RuMgN$_2$ in R3m, (11-20) surface, 6.5 Å thick film / r2SCAN+rVV10 / electronic density of states near the Fermi level (within about 0.2 eV): 0.411 states/eV per atom